First-principles data

CH3F* → CH3* + F* on Ru(0001) / r²SCAN+rVV10//rev-vdW-DF2 (remark: not checked against measurements) / energy change of the surface reaction, each species adsorbed on its own: -1.45 eV
SF5⁺ + F + 2e⁻ channel in electron ionization of gaseous SF6 / PBE0-D3(BJ)//ωB97X-D3(BJ) (remark: not checked against measurements) / thermodynamic threshold (T = 0 K): 13.90 eV
elementary step CH2NH* + * → CH2* + NH* on Rh(111) / optB88-vdW//rev-vdW-DF2 (remark: not checked against measurements) / energy change of the surface reaction, each species adsorbed on its own: -0.19 eV
a free-standing (11-20) film of 10 cation layers cut from wurtzite (P63mc) ZnO, with 2 H2O taken up on each face per 29 Å² cell / r²SCAN+rVV10 (remark: not checked against measurements; sensitive to the arrangement of H) / avg. O bond length (O CN = 3, lower-E_vac side): 1.93 Å / mean net Bader charge of O with 3 nearest-neighbor cations at the face with the lower E_vac: -1.27 e / average cation–OH bond length for OH coordinated to 1 cation on the lower-vacuum-level face: 1.95 Å / average Bader charge of OH bonded to 1 cation on the surface with the lower vacuum level: -0.67 e / mean length of the bonds from μ_3-OH to cations on the lower-vacuum-level face: 2.04 Å / mean q_Bader of OH bound to 3 cations (face with lower E_vac): -0.66 e
O vacancy with added 2 F near the interface of Al2O3 on GaN(0001), 0.8 Å into amorphous Al2O3 from interface 1 (Ga face, (0001), of GaN) / DFT-r2SCAN (remark: one site in one model; shallow levels aren't counted) / charge state with the lowest formation energy at every Fermi level in the GaN gap: 0.00 e
hydrogenated amorphous SiCN with 39 atomic percent hydrogen (simulated as Si36N22C28H54), reaction Si-C + H2O → Si-OH + H-C of one molecule with one Si-C bond, at one 1.91 Å Si–C bond selected for a low transition-state energy, attacked Si coordinated by 1 N and 3 C, leaving C by 4 Si at 99°, 102° and 108° to that bond / rev-vdW-DF2 on r²SCAN+rVV10 geometries (remark: barely checked against measurements; the glass is a bond-switching model; other bonds change too; probably about 0.2 eV too low, to judge by coupled cluster on molecules; the highest of 3 saddles) / transition-state energy relative to the gas-phase molecule and pristine glass: 0.83 eV / E_act with respect to the molecule's most favorable state next to the bond: 1.00 eV
sinoite (disilicon dinitride oxide), O-on-N antisite adjacent to F at the O position (O(N)–F(O)), charge 0, atom: F with 1 Si at 1.64 Å, part of the defect / DFT-r2SCAN / ground-state q_Bader(F): -0.88 e
amorphous Si3N4 with 4.3 NH2 and 4.3 NH per nm², carrying the product of N-H* + Mo(NMe2)4 → N-Mo(NMe2)3* + HNMe2, H2 adsorbed, 1.16 nm² cell, gas at 10 Pa / transition-state theory on r²SCAN+rVV10 (remark: not checked against measurements; one patch of a glass that a learned potential made; the reference surface relaxed to a lower form; the slab has a lower form) / log10 of the equilibrium fractional coverage by the intact molecule at 250 °C, ignoring reactions: -10.3
amorphous oxide with a metal composition of In:Ga:Zn = 5:1:3, O atom (bonded to 4 In; 3.41 Å from the defect) at an O vacancy holding one H (charge +1; as H on metal; the missing O was bonded to 2 In, 1 Ga and 1 Zn; nearest metals In at 2.0 Å, In at 2.2 Å, Zn at 2.5 Å, Ga at 2.8 Å and Zn at 3.6 Å) / HSE06 on r²SCAN geometries (remark: such values missed their lab check; a learned potential made the glass; the structure isn't a minimum in HSE06) / ¹⁷O quadrupolar coupling constant C_Q: -1.04 MHz
the gas-phase reaction Al(NMe2)(OH)2 → Al(OH)2 + NMe2 / a collision-limit estimate on CCSD(T)//PBE0-D3(BJ) (remark: not checked against measurements) / common logarithm of an upper bound on the high-pressure-limit rate constant in s⁻¹ at 200 °C: -23.9 / common logarithm of an upper bound on the high-pressure-limit rate constant in s⁻¹ at 300 °C: -16.4 / common logarithm of an upper bound on the high-pressure-limit rate constant in s⁻¹ at 400 °C: -11.2
the gas-phase dissociative ionization e⁻ + ZrCl(OH)3 → Zr(OH)3⁺ + Cl + 2 e⁻ / r²SCAN-D4//ωB97X-D3(BJ) (remark: not checked against measurements) / thermodynamic threshold (T = 0 K): 11.48 eV
InGaZnO4 in the amorphous state, O atom (bonded to 1 In, 1 Ga and 2 Zn; 3.16 Å from the defect) at an O vacancy holding one H (charge -1; as H on metal; the missing O was bonded to 1 Ga and 2 Zn; nearest metals Ga at 1.8 Å, Zn at 2.1 Å, In at 2.5 Å, Zn at 3.0 Å and Zn at 3.4 Å) / LAK on r²SCAN geometries (remark: such values missed their lab check; a learned potential made the glass; metals trap two of the electrons, and in HSE06 such forms are almost never as stable as charge +1; includes a lasting rearrangement of the glass; the sign means little, as η is near 1) / ¹⁷O quadrupolar coupling constant C_Q: -2.72 MHz
amorphous SiO2 film surface with an areal OH density of 4.1/nm², reaction AcOH → OAc* + H* (by O-H scission, opening one of the surface's Si-O bonds; AcOH = acetic acid), in-plane cell area 1.45 nm², pressure of the gas 10 Pa / transition-state theory on rev-vdW-DF2//r²SCAN+rVV10 (remark: this method missed its lab check on sticking probabilities; a lower path may exist; one patch of a glass that a learned potential made; the slab has a lower form; with estimated vibrations) / common logarithm of the forward reaction rate coefficient (per second, from the adsorbed state) at 250 °C: -1.5
polar o-phase (Pca21) Hf0.5Zr0.5O2 (111) layer between two grounded Al (111) contacts, 6 cation layers thick, ordered alloy, fcc Al strained to match the film, abrupt interfaces, single domain, polarization relative to cubic fluorite / PBEsol on r²SCAN+rVV10 geometries (remark: not checked against measurements) / out-of-plane electric field in the film (negative when opposite to the polarization): 0.6 MV/cm
CH3Cl on Ir(111) / rev-vdW-DF2 / adsorption-induced change in zero-point energy: 0.03 eV / Bader net charge Q_ads: 0.11 e / ΔΦ_ads at an area of 1.03 nm² per adsorbate: -0.93 eV / highest harmonic vibrational frequency of the adsorbate: 3082 cm^-1
bare W(110), N atom (in H7NSi3; bonded to 3 Si, and to W of the surface) of reacted trisilylamine (split into H8NSi3 (on W) and H (on W)), coverage 0.88 per nm² / r²SCAN ΔSCF on r²SCAN+rVV10 geometries (remark: its lab check passed, but had no case like this; other products may be lower) / BE(N 1s) relative to the Fermi edge with single-line experimental calibration: 397.37 eV
amorphous HfO2 film surface with an areal OH density of 6.7/nm², HfI4 adsorbed on a full inhibitor layer of butylphosphonic acid (bound by BuPO3H2 + OH* → PC4H10O3* + H2O; 3.3 per nm²), less one molecule per cell,, in-plane cell area 1.19 nm², pressure of the gas 10 Pa / transition-state theory on r²SCAN+rVV10 (remark: not checked against measurements; one patch of a glass that a learned potential made; with estimated vibrations) / log10 of the equilibrium fractional coverage by the intact molecule at 250 °C, ignoring reactions: -0.1
aqueous half-reaction [MoF5(OH)]⁻ + H⁺ + e⁻ ⇌ [MoF5(H2O)]⁻ / ωB97M-V/SMD//B3LYP-D4 with no outer waters (remark: this method missed its lab check; the method's mean absolute error on like measurements is 0.49 V) / standard electrode potential vs SHE: 0.62 V
RuAl (Pm-3m), F migration by the interstitial mechanism / PBEsol on rescaled r²SCAN geometries (remark: not checked against measurements) / migration energy for three-dimensional diffusion excluding zero-point energy: 0.09 eV / 3D diffusion barrier with r2SCAN zero-point correction: 0.07 eV
GaS monolayer, free-standing, with one top-side S point vacancy and one Pt atom, TS for passing through the sheet / r²SCAN+rVV10 (remark: the path crosses beside the opening) / h above the central plane of the sheet: -1.38 Å / electrons lost by Pt according to Bader charge analysis: -0.38 e / site-projected moment of Pt (Hirshfeld scheme): 0.00 μB / total spin moment of the cell: 0 μB / shortest platinum–gallium distance: 2.38 Å / shortest platinum–sulfur distance: 2.38 Å
the aqueous equilibrium [Ge(HPO4)(OH)3]⁻ + H2O ⇌ [Ge(HPO4)(OH)4]²⁻ + H⁺, ligand, in any protonation state: phosphate / ωB97M-V/SMD//B3LYP-D4 with 12 explicit outer waters plus a DLPNO-CCSD(T) correction found without them (remark: the same calculation in ωB97M-V/SMD missed its lab check; the method's mean absolute error on like measurements is 1.9 log units) / pK_a at 25 °C: 8.4
lone Fe adatom on a suspended 1H-MoS2 sheet, one layer thick, with a 21.8° tilt boundary of pentagons and heptagons with Mo-Mo bonds, at the site where it adsorbs / r²SCAN+rVV10 / electrons lost by Fe according to Bader charge analysis: 0.55 e / site-projected moment of Fe (Hirshfeld scheme): 2.80 μB / total spin moment of the cell: 4 μB / shortest iron–sulfur distance: 2.25 Å / shortest iron–molybdenum distance: 2.47 Å
GaN (10-10) surface, otherwise clean, reaction In(CH3)2* → InCH3* + CH3* (decomposition of an adsorbed fragment; the group's CH3 moves to a surface Ga atom that is three or more bonds from its site, and its In atom bonds to a surface N atom that is two bonds from its site) at two bonded surface atoms (Ga-H and N-In(CH3)2), 1.32 nm² surface cell / rev-vdW-DF2//r²SCAN+rVV10 (remark: r2SCAN+rVV10 missed its lab check on barriers; the surface rearranged as it relaxed) / barrier height: 0.18 eV / E_a,rev: 0.45 eV
initially bare NiAl(110), after adsorbing 13.0 I per nm², reaction I(g) → I(surface), 0.92 nm² cell / rev-vdW-DF2//r²SCAN+rVV10 (remark: r2SCAN+rVV10 missed its lab check; a rebuilt layer, which a real surface needn't reach) / ΔE_r averaged over coverage from 0 to this value: -1.90 eV
the reaction Rh(acac)* → Rh* + acac* on Si-terminated MnP-type RhSi(011) (axes b < a < c), acac: acetylacetonate / rev-vdW-DF2 (remark: the saddle is mainly another motion than the bond's breaking) / stretched Rh-C bond length in the TS geometry (bond breaking): 4.51 Å / modulus of the imaginary harmonic frequency of the transition structure on a rigid slab: 104 cm^-1 / q_Bader(ads) at the TS: -1.82 e / ZPE(TS) − ZPE(reactant state): -0.10 eV
O vacancy with 2 added H atoms near the amorphous SiO2/amorphous InGaZnO4 interface, in the amorphous SiO2, 0.3 Å away from interface 1 / DFT-HSE06 (remark: one site in one model; a nearby site is lower; a lower state of another sort isn't counted; the passivant doesn't stay bonded at the defect; its depth differs with its charge; not checked against measurements) / energy required to remove 2 H as free atoms, with E_F at the VBM of amorphous InGaZnO4: 9.55 eV / energy released on binding 2 free H atoms, for E_F at mid-gap of amorphous InGaZnO4: 6.93 eV
clean TiN (100) facet, bis(ethylbenzene)molybdenum adsorbed on a full inhibitor layer of aniline (bound by aniline → C6H6N* + ½ H2; 4.5 per nm²), less one molecule per cell,, in-plane cell area 1.78 nm², pressure of the gas 10 Pa / transition-state theory on r²SCAN+rVV10 (remark: not checked against measurements; a structure isn't fully relaxed; with estimated vibrations) / log10 of the equilibrium fractional coverage by the intact molecule at 250 °C, ignoring reactions: -7.6
the gas-phase reaction Zr(N(CH3)2)4 + cyclo[NHSiH2NHSiH2] → Zr(cyclo[NSiH2NHSiH2])(N(CH3)2)3 + HN(CH3)2, second reactant: a molecular model of a silazane ring of two Si; surface modeled: silicon nitride / ωB97X-D3(BJ) (remark: a structure keeps a stray imaginary mode) / length of the reacting H–N bond in the second reactant: 1.00 Å / Mayer's bond order for the reacting hydrogen-nitrogen bond in the second-listed reactant: 0.96
Ni(Me-amd)2 adsorbed on Ni-terminated δ-Ni2Si(100) (axes b < a < c), Me-amd: N,N'-dimethylacetamidinate / detailed balance with unit sticking on rev-vdW-DF2 (remark: this method missed its lab check on binding energies) / desorption rate constant at 200 °C, log10(k/s⁻¹): -24.0 / desorption rate constant at 300 °C, log10(k/s⁻¹): -16.1 / desorption rate constant at 400 °C, log10(k/s⁻¹): -10.6
gaseous AsH2(NEt2)⁺, doublet, cation of: (diethylamino)arsine / ωB97X-D3(BJ) (remark: the ion is at best metastable) / E_ZPE: 4.245 eV
bare Si(100), with buckled dimers (p(2×2)), Cl atom (bonded to Si of the surface) of reacted SiCl4 (split into Cl3Si (on Si) and Cl (on Si)), coverage 0.85 per nm² / r²SCAN on r²SCAN+rVV10 geometries (remark: other products may be lower) / ground-state partial charge on Cl from Bader analysis: -0.76 e / Cl Bader charge (core-hole state, incl. hole charge): -0.03 e / number of electrons gained by the adsorbate on core-hole formation from Bader analysis, which overestimates the charge transfer: 0.03
vacant O site in amorphous Ga–Zn oxide (Ga:Zn = 2:1), E_F at the CBM, referenced to ½O2 / HSE06 (relaxed in HSE06) (remark: a learned potential made the glass; not checked against measurements) / standard deviation of the site-dependent formation energy for the charge state q = +2: 0.70 eV / standard deviation of the site-dependent formation energy for the charge state q = 0: 0.33 eV